Calculated properties

B2PSb [I-42d, tetragonal]
functional: PBEsol+D3(BJ)
formation enthalpy: -0.01 eV atom⁻¹

TaSiSe2 [P63/mmc, hexagonal]
functional: SevenNet-l3i5 (machine-learned potential)
compression modulus: 57 GPa

GaI2 [Cm]
functional: r²SCAN
directionally averaged hole effective mass (harmonic mean): 1.050 m_e

Ca2Y3ScO8 [Cm]
functional: MACE-MPA-0 (machine-learned potential)
lowest ω_opt(Γ) (< 0 if imaginary): 30.56 1/cm

Mg3ZnS2Se2 [P3m1, trigonal]
functional: vdW-DF
formation enthalpy: -1.40 eV atom⁻¹

Ba3FeSn2O9 [P-3m1, trigonal], -1.6% [11-20] uniaxial strain
functional: optPBE-vdW
density of states within about 0.4 eV of the Fermi energy: 0.106 states/eV per atom
degree of spin polarisation around E_F: 39.90 %
highest spin magnetic moment among all atomic sites: 3.157 μ_B
strain-induced change in total energy: 1.624 meV/atom
applied uniaxial stress (σ > 0 for tension): -2.215 GPa

W2Mo2NbCrC6 [Cm, monoclinic]
functional: r²SCAN
a-axis lattice constant: 5.820 Å
b-axis length: 5.616 Å
c-axis length: 7.675 Å
crystallographic density D_x: 10.47 g cm⁻³
⟨d_NN⟩: 2.156 Å
lattice angle β of the conventional cell: 100.9 °

RhGa2Al6 [P-62m, hexagonal]
functional: r²SCAN
cell volume per atom: 16.2 Å3/atom